Computed values

Compound & Symmetry & Method & Formation enthalpy [eV per atom] \\
\hline
Ti5CoSb3 & P63/mcm & DFT (r2SCAN) & -0.5 \\
HfTi$_{2}$Rh intermetallic & P4/mmm, tetragonal & DFT (r2SCAN) & -0.4 \\
Na$_{2}$LiNp$_{3}$S$_{6}$ (sodium lithium neptunium sulfide) & C2/m, monoclinic & DFT (r2SCAN) & -1.9 \\
PaFeH$_{5}$ (protactinium iron hydride) & Immm, orthorhombic & DFT (r2SCAN) & -0.3 \\
VSnSb (vanadium tin antimonide) & Fmmm, orthorhombic & DFT (r2SCAN) & -0.1 \\
BaSr$_{3}$Ag intermetallic & Cm, monoclinic & DFT (r2SCAN) & -0.1 \\
Li$_{8}$NpS$_{6}$ (lithium neptunium sulfide) & R$\bar{3}$, rhombohedral & DFT (r2SCAN) & -1.6 \\
ordered SrTe$_{0.5}$S$_{0.5}$ & P6$_{3}$/mmc, hexagonal & r2SCAN+rVV10 & -2.2 \\
ordered Rb$_{1.5}$Na$_{0.5}$NpTe$_{3}$ & C2/m, monoclinic & r2SCAN+rVV10 & -1.2 \\
Bi$_{6}$AmO$_{12}$ (bismuth americium oxide) & R$\bar{3}$, rhombohedral & DFT (r2SCAN) & -1.5 \\
PdGe$_{2}$ (palladium germanide) & Pnnm, orthorhombic & DFT (r2SCAN) & -0.2 \\
ordered Rb$_{0.5}$Na$_{0.5}$BF$_{4}$ & R$\bar{3}$m, rhombohedral & DFT (r2SCAN) & -3.2 \\
MnCuGa intermetallic & P6$_{3}$/mmc, hexagonal & DFT (r2SCAN) & -0.2 \\
Cs$_{2}$NaVSe$_{4}$ (cesium sodium vanadium selenide) & P2$_{1}$/m, monoclinic & r2SCAN+rVV10 & -1.3 \\
Y$_{3}$SiSe$_{2}$ & Immm, orthorhombic & DFT (r2SCAN) & -1.8 \\
C$_{6}$H$_{14}$O$_{2}$S$_{2}$ & P$\bar{1}$, triclinic & r2SCAN+rVV10 & -0.3 \\